Computed values

DFT-r2SCAN run on RbCa2Au4 (space group Immm), (001) surface finished: work function = 1.64 eV
DFT-r2SCAN run on YGe2 (space group Cmcm, orthorhombic), (130) face finished: surface energy = 0.92 J/m²
DFT-r2SCAN run on NaNb4C3S2 (space group P-3m1, trigonal) finished: magnetic moment = 0.00 μB per atom
DFT-r2SCAN run on Pt5Si9 (space group P6_3/mmc, hexagonal) finished: formation energy = -0.47 eV per atom
DFT-r2SCAN run on Hf12O23 (space group Cm, monoclinic) finished: formation energy = -3.68 eV per atom
DFT-r2SCAN run on VAgAl (space group P4/nmm) finished: formation energy = -0.17 eV per atom
DFT-r2SCAN run on Hf3Ta2Si6S (space group Pmmn, orthorhombic) finished: bulk modulus = 165 GPa
a search for surface states (r2SCAN+rVV10) run on In6As2Se5S (space group Pmm2, orthorhombic), face: (1 2 0) finished: computed part of the gap that surface states fill = 0.46 eV, computed reach of filled surface states into the gap = 0.46 eV, computed reach of empty surface states into the gap = 0.00 eV
DFT-r2SCAN run on L10 CuAu (space group P4/mmm, tetragonal), (100) face finished: work function = 4.66 eV
DFT-r2SCAN run on V3W13SnSb (space group I4mm, tetragonal) finished: volume = 16.4 Å³ per atom
HSEsol run on Tl2TiO3 (space group Cmc2_1, orthorhombic) finished: volume = 16.8 Å³ per atom
DFT-r2SCAN run on alpha-Na2Si2O5 finished: magnetic moment = 0.00 μB per atom